{"compound": "isolated neutral F–Cd atom pair", "system": "lowest-lying state found, unrestricted orbitals", "method": "scalar-relativistic r²SCAN", "⟨S²⟩(R = 1.1 Å)": 0.75, "⟨S²⟩(R = 1.2 Å)": 0.75, "⟨S²⟩(R = 1.3 Å)": 0.75, "⟨S²⟩(R = 1.4 Å)": 0.75, "⟨S²⟩(R = 1.5 Å)": 0.75, "⟨S²⟩(R = 1.6 Å)": 0.75}
{"compound": "monoclinic zirconia", "system": "Ta at an interstitial site", "method": "G₀W₀@r²SCAN + r²SCAN relaxation energies", "remark": "a lower state may be missing; spin-orbit coupling matters here, and is left out; less sure for a partly filled d or f shell; the host's gap may be too narrow; not converged with the cell's size; not checked against measurements", "(2+/3+) triple donor level above the valence band [eV]": 3.38, "(+/2+) double donor level above the valence band [eV]": 4.04}
{"compound": "amorphous gallium zinc oxide with an atomic Ga:Zn ratio of 2:1", "system": "O atom (bonded to 3 Ga at 1.84 to 1.93 Å), defect-free quenched configuration #2", "method": "HSE06 on r²SCAN geometries", "remark": "such values missed their lab check; a learned potential made the glass", "oxygen-17 quadrupolar coupling C_Q [MHz]": 5.58}
{"compound": "carbon", "space_group": "Fd-3m", "system": "Ni at a substitutional site, net charge: +1, unpaired electrons: 1", "method": "HSE06 (partly with r²SCAN force constants) + T-matrix", "remark": "not checked against measurements; leaves out scattering by the defect's spin or reorientation; rough, as its spin state depends on the k-points; rough, as a distortion around the defect is nearly unstable", "resonance frequency for phonon scattering [THz]": 2.5}
{"compound": "Σ75 (3 -4 0)/(2 -11 10) asymmetric GB (52.2°) of CsCl-type RuAl with Al occupying Ru sites", "system": "minimum-energy configuration among those tested, 1.5 antisite atoms/nm²", "method": "r²SCAN + Landauer transport", "remark": "this method missed its lab check on pure metals' clean boundaries", "ASR (area-specific resistance) [fΩ m²]": 1.53, "electron reflection coefficient R (mean), (3 -4 0) side incidence [%]": 67.5, "electron reflection coefficient R (mean), (2 -11 10) side incidence [%]": 67.6, "G/A (Landauer) [×10¹⁵ S/m²]": 0.4412}
{"compound": "O vacancy near the interface of SiO2 on polar 4H-SiC surfaces", "system": "4.0 Å into the amorphous SiO2 from interface 1, the Si face, (0001), of 4H-SiC against SiO2, at a site bonded to 2 Si, Fermi level at the VBM of 4H-SiC, against O2 molecules", "method": "HSE06", "remark": "one site in one model; not checked against measurements", "formation energy of the +1 charge state [eV]": 6.10, "formation energy of the 0 charge state [eV]": 5.86}
{"compound": "N-doped amorphous Ga-Zn-O (one N_O, Ga:Zn = 1:5)", "system": "n-type limit (EF at the CBM), references ½N2 and ½O2", "method": "HISS", "remark": "a learned potential made the glass; not checked against measurements, and a related check on crystals missed; a single hole may be bound too weakly", "σ of the defect formation energy E^f over all sampled sites for q = 0 [eV]": 0.20}
{"compound": "the gas-phase ligand exchange GeCl4 + Zn(C2H5)2 → GeCl3CH2CH3 + Zn(C2H5)Cl", "method": "transition-state theory with Eckart tunneling on PBE0-D3(BJ)//ωB97X-D3(BJ)", "remark": "not checked against measurements", "base-10 logarithm of the limiting high-pressure rate constant k∞ in cm³ molecule⁻¹ s⁻¹ at 100 °C": -23.8, "base-10 logarithm of the limiting high-pressure rate constant k∞ in cm³ molecule⁻¹ s⁻¹ at 200 °C": -22.0, "base-10 logarithm of the limiting high-pressure rate constant k∞ in cm³ molecule⁻¹ s⁻¹ at 300 °C": -20.9, "base-10 logarithm of the limiting high-pressure rate constant k∞ in cm³ molecule⁻¹ s⁻¹ at 400 °C": -20.0}